When CdZn4O5 [#119] is calculated with LAK (remark: doubtful: it includes the strain energy of another functional's geometry), the formation energy is -1.68 eV/atom.
We ran PBE on Ga3PAs2 [#44] and found that its formation energy is -0.37 eV/atom.
We ran vdW-DF-cx on TaMo3Se5Te3 [#6] (remark: doubtful: it includes the strain energy of another functional's geometry) and found that its formation energy is -0.53 eV/atom.
We ran PBE on Cu5ZnO6 [#38] (remark: doubtful: it includes the strain energy of another functional's geometry) and found that its formation energy is -0.55 eV/atom.
When In4Al2P5As [Pmm2] is calculated with r²SCAN, the formation energy is -0.48 eV/atom.
We ran PBE on LuAlNb2O8 [#8] and found that its formation energy is -2.93 eV/atom.
When Ga3AlN4 [#6] (33% unlike-species pairs, Pm ordering) is calculated with SevenNet-0 (machine-learned potential), the formation energy is -0.75 eV/atom.
When Cd2CrMnF10 [#14] is calculated with PBE+U, the formation energy is -2.73 eV/atom.
We ran PBE on TiPtSi [#216] and found that its formation energy is -0.96 eV/atom.
When ZrMoRu2N2 [#99] is calculated with LDA, the formation energy is -0.03 eV/atom.
When BaSnHf2O6 [#25] is calculated with PBE (remark: doubtful: it includes the strain energy of another functional's geometry), the formation energy is -2.86 eV/atom.
When Ta2NbCN2 [#8] (67% unlike-species pairs, Cm ordering) is calculated with r²SCAN (remark: doubtful: it includes the strain energy of another functional's geometry), the formation energy is -1.04 eV/atom.
We ran PBEsol on Ni5Li4Ga [#83] (remark: doubtful: it includes the strain energy of another functional's geometry) and found that its formation energy is 0.01 eV/atom.
We ran MACE-MPA-0+D3(BJ) (machine-learned potential) on Ga4P2AsSb [#111] and found that its formation energy is -0.28 eV/atom.
When V2SeS [#187] is calculated with PBE, the formation energy is -0.70 eV/atom.
When ScInGa2O6 [#164] is calculated with PBEsol (remark: doubtful: it includes the strain energy of another functional's geometry), the formation energy is -2.26 eV/atom.